Simulation summary

interstitial C at the coincidence interface of NiAl(110) with O-terminated α-quartz SiO2(0001), most energetically favourable site, 1 impurity atom per 1.74 nm², cell matching 15:8, misorientation 30°, strain on SiO2 2.9%/0.8% / DFT (r2SCAN) (remark: an idealized interface, with no sites tried inside the SiO2; the partner has distorted) / nearest Ni neighbour distance from the C solute 1.80 Å / nearest Al neighbour distance from the C solute 2.02 Å / Q_Bader(C solute) -1.57 e / C solute Voronoi volume 7.9 Å3